{"compound": "clean ZrN(100) surface", "system": "ordered monolayer of the amine C12H27N (R-NH2 → RNH2*, R = dodecyl), 3.18 molecules per nm², 1 per cell", "method": "rev-vdW-DF2", "remark": "this kind of calculation missed its lab check; such tilts were far too large", "tilt of the tails from the surface normal [degrees]": 58}
{"compound": "bare Al(111) surface", "system": "ordered monolayer of the phosphonic acid C11H25O3P (R-PO(OH)2 → RPO3H* + ½ H2, R = undecyl), 3.63 molecules per nm², 1 per cell", "method": "rev-vdW-DF2", "remark": "this kind of calculation missed its lab check; such tilts were far too large", "tilt of the tails from the surface normal [degrees]": 49}
{"compound": "(0001) face of 4H-SiC fully covered with OH, one on each surface Si atom", "system": "ordered monolayer of the aminosilane C16H37NSi (O-H* + R-SiMe2(NMe2) → O-SiMe2R* + HNMe2, R = dodecyl), 2.04 molecules per nm², 1 per cell", "method": "rev-vdW-DF2", "remark": "this kind of calculation missed its lab check; on the hexagonally stacked one of this polytype's two terraces; such tilts were far too large", "tilt of the tails from the surface normal [degrees]": 66}
{"compound": "bare Co(0001)", "system": "ordered monolayer of the thiol C6H5F9S (R-SH → RS* + ½ H2, R = 1H,1H,2H,2H-perfluorohexyl), 2.72 molecules per nm², 1 per cell", "method": "rev-vdW-DF2", "remark": "this kind of calculation missed its lab check; such tilts were far too large", "tilt of the tails from the surface normal [degrees]": 52}
{"compound": "bare W(110) surface", "system": "ordered monolayer of the thiol C11H25NS (R-SH → RS* + ½ H2, R = 11-aminoundecyl), 3.54 molecules per nm², 1 per cell", "method": "rev-vdW-DF2", "remark": "this kind of calculation missed its lab check; such tilts were far too large", "tilt of the tails from the surface normal [degrees]": 50}